Computed values

- ZrNi2Si2 (#139), -0.75% biaxial strain parallel to (110): hybrid DFT (HSE06) wavenumber of the lowest-lying optical phonon at the Brillouin zone centre (negative if imaginary) 171.8 1/cm
- CsTiO6Cl (P312): r²SCAN+D3(BJ) wavenumber of the lowest-lying optical phonon at the Brillouin zone centre (negative if imaginary) 57.67 1/cm, mean high-frequency relative permittivity 3.625, static refractive index n(0) averaged over directions 1.904
- PbS (#11), at 3 gigapascals: DFT (PBEsol) wavenumber of the lowest-lying optical phonon at the Brillouin zone centre (negative if imaginary) 36.19 1/cm
- LuScO2 (#166): DFT (PBEsol) wavenumber of the lowest-lying optical phonon at the Brillouin zone centre (negative if imaginary) 126.6 1/cm
- KLi2F3 (#71), (010)-plane biaxial strain: +1.6%, cell clamped out of plane: PET-MAD-S 1.6 (machine-learned potential) wavenumber of the lowest-lying optical phonon at the Brillouin zone centre (negative if imaginary) 124.9 1/cm
- PbO2 (Pnnm), at 4.5 GPa: DFT (r2SCAN) wavenumber of the lowest-lying optical phonon at the Brillouin zone centre (negative if imaginary) 81.96 1/cm
- CsLiPtF6 (P312): DFT (r2SCAN) wavenumber of the lowest-lying optical phonon at the Brillouin zone centre (negative if imaginary) 45.91 1/cm, mean high-frequency relative permittivity 2.193, static refractive index n(0) averaged over directions 1.481, optical birefringence (extraordinary minus ordinary) -0.017
- PtNiAl2 (#8): MACE-MPA-0 (machine-learned potential) wavenumber of the lowest-lying optical phonon at the Brillouin zone centre (negative if imaginary) 119.7 1/cm
- Ge2Si (#140): hybrid DFT (HSE06) wavenumber of the lowest-lying optical phonon at the Brillouin zone centre (negative if imaginary) -75.75 1/cm
- ScCuSe2 (#164): DFT (r2SCAN) wavenumber of the lowest-lying optical phonon at the Brillouin zone centre (negative if imaginary) 48.22 1/cm
- Ti5VC3 (#157): DFT (r2SCAN) wavenumber of the lowest-lying optical phonon at the Brillouin zone centre (negative if imaginary) 191.4 1/cm
- Hf4PdHg (#123): DFT (PBEsol) wavenumber of the lowest-lying optical phonon at the Brillouin zone centre (negative if imaginary) 58.51 1/cm
- GeSi3 (P2/m), -1% biaxial strain in the (010) plane: PET-OMat-S (machine-learned potential) wavenumber of the lowest-lying optical phonon at the Brillouin zone centre (negative if imaginary) 75.32 1/cm
- ScVO4 (C2/m): PET-MAD-S 1.6 (machine-learned potential) wavenumber of the lowest-lying optical phonon at the Brillouin zone centre (negative if imaginary) -179.4 1/cm
- Cs2Te5 (#12): DFT (PBEsol) wavenumber of the lowest-lying optical phonon at the Brillouin zone centre (negative if imaginary) 42.89 1/cm, average κL at room temperature 0.671 W m-1 K-1, isotopically pure lattice thermal conductivity κ_pure at room temperature, averaged over x, y and z 0.674 W m-1 K-1
- NbSi3C3Sn (#6): DFT (r2SCAN) wavenumber of the lowest-lying optical phonon at the Brillouin zone centre (negative if imaginary) 114.8 1/cm